the reaction Ir(MeCp)* → Ir(cyclo[C(CH2)CHCHCHCH])* + H* on Ir(100) was studied in RPBE//rev-vdW-DF2 (remark: the barrier may be too low, as DFT didn't follow the whole path), where its E<sub>a</sub> from the adsorbed reactant equals 1.29 eV.